Simulation summary

Calculations on a Cr-for-vanadium substitution (Cr_V) in VMoSe2Te2 (space group P3m1) (1 in every 4 substituted) with r²SCAN+rVV10 yield a ΔE_sub of 0.9 eV.

With HSE06, we obtain for the Al4Cu2Ni3Pt(11-20) surface (space group P3m1) (d_slab = 8.0 Å) a vacuum work function of 4.6 eV.

With PET-OMat-S (machine-learned potential), we obtain for a neutral Sn-site vacancy (V_Sn) in PtSnS3Te (space group P3m1) (24-atom supercell, elemental reference states) (remark: doubtful: it includes the strain energy of another functional's geometry) a formation enthalpy of 0.9 eV.

With HISS, we obtain for the AgYS2(100) surface (space group P2/m) (d_slab = 6.5 Å) an electron affinity χ of 2.4 eV.

Calculations on the InGeI3(110) surface (space group Cmcm) (d_slab = 12.4 Å) with vdW-DF3-opt1 yield an ionization potential (IP) of 5.8 eV.

Calculations on NiCa4O6 (space group R-3c) with WC (remark: doubtful: it includes the strain energy of another functional's geometry) yield a heat of formation of -2.5 eV atom⁻¹.

Calculations on the Ag2AsSe3(100) surface (space group Imm2) (d_slab = 9.1 Å) with MS0 yield an ionization potential (IP) of 5.4 eV.

Calculations on the AgNiPt2(11-20) surface (space group R-3m) (d_slab = 4.1 Å) with HSE06 yield a vacuum work function of 4.5 eV.

With HSE06, we obtain for CdPb2SeTe2 (space group C2/m) a lattice parameter a of 14.77 Å, a b of 4.425 Å, a c-axis lattice parameter of 12.63 Å, a crystal density of 7.654 g/cm3, a mean nearest-neighbour (NN) spacing of 2.971 Å and an interaxial angle β in the conventional cell of 115.1 deg.

With HSE06, we obtain for a Sn-for-Ga substitution (Sn_Ga) (site 1 of 2) in GaSc3O6 (space group R-3) (1 in every 4 substituted) (remark: doubtful: it includes the strain energy of another functional's geometry) a ΔE_sub of 4.3 eV.

With r²SCAN+rVV10, we obtain for an In-for-Bi substitution (In_Bi) (7-fold site) in triclinic bismuth niobate (1 in every 4 substituted) a ΔE_sub of -0.8 eV.

With r²SCAN+SOC, we obtain for the Zn3Sr(100) surface (space group Pmmn) (d_slab = 4.3 Å) a surface energy γ of 0.9 J/m².

Calculations on Be3MgC4N8 (space group I222) with PET-OMat-S (machine-learned potential) yield a transverse sound velocity v_t of the polycrystalline aggregate of 3.910 km/s and an elastic-constant Debye temperature T_D of 597.0 K.

Calculations on a Ru-for-Zn substitution (Ru_Zn) in ZnTi2N MAX phase (1 in every 8 substituted) with r2SCAN yield a lattice parameter a of 2.980 Å, a c-axis lattice parameter of 13.37 Å, an avg. dopant–NN distance (12 neighbors) of 2.861 Å and a ΔV/V (per-atom volumes) of -1.148 %.

With PBEsol, we obtain for CoFe4Mn3 (space group C2/m) a N(E) within ~0.4 eV of E_F of 1.213 states/eV per atom, a spin polarization P close to the Fermi level of 33.98 % and a largest on-site spin moment of 2.338 μ_B.

With HSEsol, we obtain for the (010) surface of InGaAl3Sb5 (space group Imm2) (8.8 Å film) an ionization potential (IP) of 5.1 eV.

Calculations on InPt2Ca2 (space group C2/c) with HISS yield a N(E) within ~0.2 eV of E_F of 0.285 states/eV per atom.

Calculations on the Pd2Pt2Sr2P3(100) surface (space group I-4m2) (d_slab = 6.3 Å) with HSE06 (remark: doubtful: it includes the strain energy of another functional's geometry) yield a surface energy γ of 1.2 J/m².

Calculations on Ta substituting for Pt in Pt2Al3 (space group P-3m1) (1 in 18) with HSE06 yield a ΔE_sub of 5.3 eV.

Calculations on chalcopyrite cadmium silicon arsenide (space group I-42d) with HISS yield an average electron effective mass of 0.09 m₀.

Calculations on the neutral O self-interstitial (O_i) in Mo2CaO4 (space group Cmcm) (42-atom supercell) with PBEsol yield a N(E) within ~0.4 eV of E_F of 0.286 states/eV per atom.

Calculations on SnPd4Ba2Sb3 (space group P-4m2) with PBEsol yield a N(E) within ~0.4 eV of E_F of 0.518 states/eV per atom.

Calculations on the (11-20) surface of LaScSe2 (space group R-3m) (4.0 Å film) with PBEsol yield a vacuum work function of 2.8 eV.

Calculations on RhTa (space group P4/mmm) with LDA (remark: doubtful: it includes the strain energy of another functional's geometry) yield a heat of formation of -0.5 eV atom⁻¹.

Calculations on a Zn-for-In substitution (Zn_In) in a sheet of In2Po5 (1 in every 10 substituted) with r²SCAN+D3(BJ) yield a vacuum work function of 5.0 eV.

Calculations on the (100) surface of In4AlSb5 (space group I-4m2) (4.6 Å film) with r2SCAN yield an ionization potential (IP) of 5.0 eV.

Calculations on the (001) facet of FeCr2S4 (iron chromium sulfide) (space group C2/m) (d_slab = 15.3 Å) with HSE06 yield a magnetization M of 1.0 μB/atom.

With r2SCAN, we obtain for the (001) surface of CrSbSe (space group P213) (12.6 Å film) a magnetization M of 1.0 μB/atom.

With WC, we obtain for a Re-for-Mn substitution (Re_Mn) in G-phase Al12Mn (1 in every 4 substituted) a N(E) within ~0.4 eV of E_F of 0.291 states/eV per atom.

Calculations on the (11-20) surface of Co2Cu5 (space group R-3m) (3.7 Å film) with r2SCAN yield a largest on-site spin moment of 2.079 μ_B.

Calculations on Ir5Ta4Hf (space group P4/mmm) with PBEsol yield a heat of formation of -0.6 eV atom⁻¹.

With LDA (VWN), we obtain for Cu4Pd5W (space group P4/mmm) a N(E) within ~0.2 eV of E_F of 0.633 states/eV per atom.